First-principles data

## hydrogenated amorphous Si network (H12Si108) in which 10% of the atoms are H, reaction Si-Si + H2 → Si-H + H-Si of one molecule with one Si-Si bond, at one 2.43 Å bond picked for a low product, with the attacked Si bonded to 4 Si, and the leaving Si to 4 Si at angles of 62°, 91° and 119° to the bond, in the product
r2SCAN+rVV10 results
remark: a learned potential made the glass
Bader charge of the attacked Si: 0.53 e
Bader charge of the leaving Si: 0.64 e
Bader charge of the molecule's attacking H: -0.64 e
Bader charge of the transferred H: -0.62 e

## organosilicate glass (SiCOH) with 25% of its bridges as Si-CH2-Si (Si32C16O48H32 model), reaction Si-O + HF → Si-F + H-O of one molecule with one Si-O bond, at one 1.63 Å bond picked for a low transition state, with the attacked Si bonded to 3 O and 1 C, and the leaving O to 2 Si at an angle of 138° to the bond, with the molecule beside it, before it reacts
r2SCAN+rVV10 results
remark: the glass is a bond-switching model
Bader charge of the attacked Si: 3.13 e
Bader charge of the leaving O: -1.63 e
Bader charge of the molecule's F: -0.78 e
Bader charge of the transferred H: 0.74 e

## amorphous SiCN:H with a hydrogen content of 39 at.% (simulation cell Si36N22C28H54), reaction Si-N + H2O → Si-OH + H-N of one molecule with one Si-N bond, at one 1.72 Å bond picked as typical, with the attacked Si bonded to 3 N and 1 C, and the leaving N to 1 H and 2 Si at angles of 118° and 128° to the bond, before the molecule comes
r2SCAN+rVV10 results
remark: the glass is a bond-switching model
Bader charge of the attacked Si: 3.05 e
Bader charge of the leaving N: -1.97 e

## H-containing amorphous SiOCN (11 at.% H, simulated as Si40O40N18C10H14), reaction Si-C + H2 → Si-H + H-C of one molecule with one Si-C bond, at one 1.84 Å bond picked as typical, with the attacked Si bonded to 1 O, 2 N and 1 C, and the leaving C to 2 H and 2 Si at angles of 106°, 113° and 114° to the bond, with the molecule beside it, before it reacts
r2SCAN+rVV10 results
remark: the glass is a bond-switching model
Bader charge of the attacked Si: 3.07 e
Bader charge of the leaving C: -1.52 e
Bader charge of the molecule's attacking H: -0.01 e
Bader charge of the transferred H: 0.02 e

## amorphous phase of SiO2, reaction Si-O + H2S → Si-SH + H-O of one molecule with one Si-O bond, at one 1.62 Å bond picked as typical, with the attacked Si bonded to 4 O, and the leaving O to 2 Si at an angle of 128° to the bond, with the molecule beside it, before it reacts
r2SCAN+rVV10 results
remark: a learned potential made the glass
Bader charge of the attacked Si: 3.27 e
Bader charge of the leaving O: -1.63 e
Bader charge of the molecule's S: 0.08 e
Bader charge of the transferred H: -0.02 e

## non-crystalline SiOₓ of composition x = 1.75 (Si40O70 cell), reaction Si-O + HF → Si-F + H-O of one molecule with one Si-O bond, at one 1.65 Å bond picked for a low transition state, with the attacked Si bonded to 3 O and 1 Si, and the leaving O to 2 Si at an angle of 135° to the bond, with the molecule beside it, before it reacts
r2SCAN+rVV10 results
remark: the glass is a bond-switching model
Bader charge of the attacked Si: 2.44 e
Bader charge of the leaving O: -1.63 e
Bader charge of the molecule's F: -0.81 e
Bader charge of the transferred H: 0.76 e

## Si40C44H60 model of a-SiC:H at 42 at% H, reaction Si-CH3 + H2 → Si-H + CH4 of one molecule with one Si-CH3 bond, at one 1.88 Å bond picked for a low transition state and for a low product, with the attacked Si bonded to 2 C and 2 Si, and the leaving C to 3 H and 1 Si at angles of 108°, 109° and 114° to the bond, before the molecule comes
r2SCAN+rVV10 results
remark: the glass is a bond-switching model
Bader charge of the attacked Si: 1.65 e
Bader charge of the leaving C: -0.69 e

## organosilicate glass (SiCOH) with one methyl group to each Si (modelled as Si22C22O33H66), reaction Si-CH3 + NH3 → Si-NH2 + CH4 of one molecule with one Si-CH3 bond, at one 1.85 Å bond picked as typical, with the attacked Si bonded to 3 O and 1 C, and the leaving C to 3 H and 1 Si at angles of 110°, 111° and 112° to the bond, before the molecule comes
r2SCAN+rVV10 results
remark: the glass is a bond-switching model
Bader charge of the attacked Si: 3.16 e
Bader charge of the leaving C: -0.76 e

## Si27C18O45H54 model of organosilicate glass (SiCOH) with a methyl-to-silicon ratio of 2:3, reaction Si-CH3 + HF → Si-F + CH4 of one molecule with one Si-CH3 bond, at one 1.83 Å bond picked as typical, with the attacked Si bonded to 3 O and 1 C, and the leaving C to 3 H and 1 Si at angles of 108°, 111° and 113° to the bond, before the molecule comes
r2SCAN+rVV10 results
remark: the glass is a bond-switching model
Bader charge of the attacked Si: 3.15 e
Bader charge of the leaving C: -0.78 e

## non-crystalline SiOₓ of composition x = 1.5 (Si44O66 cell), reaction Si-O + HF → Si-F + H-O of one molecule with one Si-O bond, at one 1.63 Å bond picked as typical, with the attacked Si bonded to 3 O and 1 Si, and the leaving O to 2 Si at an angle of 146° to the bond, at the transition state
r2SCAN+rVV10 results
remark: the glass is a bond-switching model
Bader charge of the attacked Si: 2.51 e
Bader charge of the leaving O: -1.57 e
Bader charge of the molecule's F: -0.82 e
Bader charge of the transferred H: 0.69 e

## amorphous SiO2 (OH/Si = 1/6, modeled as Si36O75H6), reaction Si-O + H2 → Si-H + H-O of one molecule with one Si-O bond, at one 1.63 Å bond picked for a low product, with the attacked Si bonded to 4 O, and the leaving O to 2 Si at an angle of 125° to the bond, with the molecule beside it, before it reacts
r2SCAN+rVV10 results
remark: the glass is a bond-switching model
Bader charge of the attacked Si: 3.26 e
Bader charge of the leaving O: -1.64 e
Bader charge of the molecule's attacking H: 0.05 e
Bader charge of the transferred H: -0.05 e

## amorphous Si2N2O, reaction Si-O + H2 → Si-H + H-O of one molecule with one Si-O bond, at one 1.64 Å bond picked as typical, with the attacked Si bonded to 1 O and 3 N, and the leaving O to 2 Si at an angle of 157° to the bond, with the molecule beside it, before it reacts
r2SCAN+rVV10 results
remark: a learned potential made the glass
Bader charge of the attacked Si: 3.13 e
Bader charge of the leaving O: -1.64 e
Bader charge of the molecule's attacking H: 0.00 e
Bader charge of the transferred H: -0.01 e

## low-k organosilicate glass (SiCOH) with a 1:3 CH3:Si ratio (Si30C10O55H30 supercell), reaction Si-O + H2O → Si-OH + H-O of one molecule with one Si-O bond, at one 1.62 Å bond picked as typical, with the attacked Si bonded to 4 O, and the leaving O to 2 Si at an angle of 132° to the bond, at the transition state
r2SCAN+rVV10 results
remark: the glass is a bond-switching model
Bader charge of the attacked Si: 3.27 e
Bader charge of the leaving O: -1.53 e
Bader charge of the molecule's O: -1.37 e
Bader charge of the transferred H: 0.67 e

## Si-rich a-SiN:H with 13 at.% H (Si52N56H16 model), reaction Si-N + HF → Si-F + H-N of one molecule with one Si-N bond, at one 1.75 Å bond picked as typical, with the attacked Si bonded to 1 H and 3 N, and the leaving N to 3 Si at angles of 108° and 125° to the bond, before the molecule comes
r2SCAN+rVV10 results
remark: the glass is a bond-switching model
Bader charge of the attacked Si: 3.00 e
Bader charge of the leaving N: -2.33 e

## amorphous phase of Si4O5N2, reaction Si-N + H2O → Si-OH + H-N of one molecule with one Si-N bond, at one 1.75 Å bond picked for a low transition state, with the attacked Si bonded to 2 O and 2 N, and the leaving N to 3 Si at angles of 115° and 129° to the bond, at the transition state
r2SCAN+rVV10 results
remark: a learned potential made the glass; the attacked bond doesn't fully break
Bader charge of the attacked Si: 3.19 e
Bader charge of the leaving N: -2.18 e
Bader charge of the molecule's O: -1.37 e
Bader charge of the transferred H: 0.58 e

## amorphous silicon oxyfluoride (SiOF) whose F atomic fraction is 7% (represented by Si36F8O68), reaction Si-F + HBr → Si-Br + HF of one molecule with one Si-F bond, at one 1.59 Å bond picked for a low transition state, with the attacked Si bonded to 1 F and 3 O, and the leaving F to 1 Si, with the molecule beside it, before it reacts
r2SCAN+rVV10 results
remark: the glass is a bond-switching model
Bader charge of the attacked Si: 3.28 e
Bader charge of the leaving F: -0.86 e
Bader charge of the molecule's Br: -0.10 e
Bader charge of the transferred H: 0.14 e

## P2O5-SiO2 glass with an atomic ratio Si:P of 8:1 (model composition Si32P4O74), reaction Si-O + HBr → Si-Br + H-O of one molecule with one Si-O bond, at one 1.61 Å bond picked as typical, with the attacked Si bonded to 4 O, and the leaving O to 2 Si at an angle of 158° to the bond, before the molecule comes
r2SCAN+rVV10 results
remark: the glass is a bond-switching model
Bader charge of the attacked Si: 3.27 e
Bader charge of the leaving O: -1.64 e

## amorphous silicon nitride with 20 at.% incorporated H (SiN:H, simulated as Si44N62H26), reaction Si-H + HF → Si-F + H2 of one molecule with one Si-H bond, at one 1.49 Å bond picked as typical, with the attacked Si bonded to 1 H and 3 N, and the leaving H to 1 Si, with the molecule beside it, before it reacts
r2SCAN+rVV10 results
remark: the glass is a bond-switching model
Bader charge of the attacked Si: 2.99 e
Bader charge of the leaving H: -0.69 e
Bader charge of the molecule's F: -0.79 e
Bader charge of the transferred H: 0.70 e

## hydrogen-free a-SiOC containing 9 at.% carbon (Si42C10O64 cell), reaction Si-O + HCl → Si-Cl + H-O of one molecule with one Si-O bond, at one 1.65 Å bond picked for a low transition state, with the attacked Si bonded to 3 O and 1 C, and the leaving O to 2 Si at an angle of 92° to the bond, with the molecule beside it, before it reacts
r2SCAN+rVV10 results
remark: the glass is a bond-switching model
Bader charge of the attacked Si: 3.13 e
Bader charge of the leaving O: -1.59 e
Bader charge of the molecule's Cl: -0.43 e
Bader charge of the transferred H: 0.40 e

## amorphous phase of Si3N4, reaction Si-N + NH3 → Si-NH2 + H-N of one molecule with one Si-N bond, at one 1.74 Å bond picked as typical, with the attacked Si bonded to 4 N, and the leaving N to 3 Si at angles of 109° and 130° to the bond, in the product
r2SCAN+rVV10 results
remark: a learned potential made the glass; other bonds change too; the attacked bond doesn't fully break
Bader charge of the attacked Si: 3.10 e
Bader charge of the leaving N: -2.07 e
Bader charge of the molecule's N: -1.62 e
Bader charge of the transferred H: 0.47 e